Computed values

r2SCAN run on Ni3Al2Si3 (space group R-3m, No. 166), (10-17) facet, spin-unpolarized finished: surface energy = 1.56 J/m²
PBEsol run on Y2Zr2O7 (space group Fd-3m, No. 227), (110) facet finished: surface energy = 1.23 J/m²
r2SCAN run on MgPt2Sn3 (space group Pn-3m, No. 224), (110) facet finished: surface energy = 0.96 J/m²
r2SCAN run on LaBeB3O7 (space group Pc, No. 7), (110) facet finished: surface energy = 1.27 J/m²
r2SCAN+rVV10 run on Ca3GeTe4 (space group R3m), (10-11) surface finished: surface energy = 0.43 J/m²
r2SCAN run on Hf5Sb3 (space group P6_3/mcm, No. 193), (11-20) facet finished: surface energy = 1.19 J/m²
r2SCAN run on SiO2 (space group P212121), (001) surface finished: surface energy = 2.10 J/m² [measured: SiO2 (phase not stated): mean surface energy = 0.2577 J/m² (powder, filler surface in air, sum of dispersion and polar components, gravimetric wetting measurement)]
r2SCAN+rVV10 run on Y2CdSe4 (space group Pnma, No. 62), (210) facet finished: surface energy = 0.76 J/m²
r2SCAN+rVV10 run on ThNF (space group R-3m), (0001) surface finished: surface energy = 0.42 J/m²
r2SCAN run on Ti3Co4Ga (space group R-3m, No. 166), (11-23) facet finished: surface energy = 2.62 J/m²
r2SCAN run on MgPd2Pb (space group Fm-3m, No. 225), (210) facet finished: surface energy = 0.98 J/m²
r2SCAN run on PdAu (space group I4_1/amd, No. 141), (001) facet finished: surface energy = 1.48 J/m²